Calculated properties

Crystal, System, Theory, Remark, Result
product adduct in the gas-phase ligand-exchange reaction of IrCl3 with AlH3 to give IrHCl2 and AlH2Cl, triplet, ωB97X-D3(BJ), -, Al-Cl distance (bond that the reaction forms) 2.09 Å; Al-Cl Mayer bond order (bond that the reaction forms) 1.19
an isolated pair of neutral Ti and Ga atoms, "lowest electronic state found, classical scattering by the repulsive part of the potential, by centre-of-mass energy", scalar-relativistic LDA, not checked against measurements, momentum-transfer cross section (at 100 eV) 3.55 Å²; momentum-transfer cross section (at 300 eV) 2.12 Å²; momentum-transfer cross section (at 1000 eV) 1.08 Å²; momentum-transfer cross section (at 3000 eV) 0.553 Å²
Si3N4/Al0.25Ga0.75N (polar faces), Si atom (bonded to 1 H at 1.48 Å and 3 N at 1.75 to 1.81 Å; 1.0 Å into the amorphous Si3N4 from the interface at the N face (000-1) of Al0.25Ga0.75N) in a stack, r2SCAN ΔSCF on HSE06 geometries, atoms' shifts narrowly missed their lab check; one small model of the interface; the frozen core made Si's shifts 12% too large in test molecules, core-level Si 2p binding-energy shift (relative to the mean line inside the amorphous Si3N4) -0.15 eV
bare Ru(0001) surface, "C atom (in C9H15Pt; bonded to 3 C and Pt) of the adsorbed product of the step Pt(MeCp)Me3 → C9H15Pt* + H* (Pt(MeCp)Me3 dissociates at a C-H bond of the ring's methyl), coverage 0.99 per nm²", r2SCAN on r2SCAN+rVV10 geometries, the product may have lower forms, "Bader charge of C (ground state) -0.13 e; Bader charge of C (with the core hole, counting its charge) -1.17 e; adsorbate's gain of Bader electrons with the core hole (which overstates the charge transfer) 0.81"